Relaxed structures from a DFT study of the gas-phase protolysis Ru(OH)Cl3 + H2O → Ru(OH)2Cl2 + HCl

They can include metastable forms and fragments. Learned potentials proposed many of the starting structures.

A free molecule (3 Cl, 1 H, 1 O and 1 Ru atoms, triplet), relaxed in ωB97X-D3(BJ):
6
pbc="F F F"
Ru -0.125 0.01 0.455
Cl -0.737 1.712 -0.773
Cl -1.105 -1.546 -0.726
Cl -1.432 0.17 2.242
O 1.61 -0.176 -0.122
H 1.788 -0.17 -1.076

The reactants' complex (3 Cl, 3 H, 2 O and 1 Ru atoms, singlet), relaxed in ωB97X-D3(BJ):
9
pbc="F F F"
Ru 0.134 0.381 0.302
Cl 0.21 2.307 1.49
Cl 0.246 -0.93 2.048
Cl 1.907 0.822 -0.898
O -1.479 0.842 -0.336
H -1.694 1.712 0.06
O -0.055 -1.443 -0.888
H 0.705 -1.489 -1.489
H 0.025 -2.202 -0.288
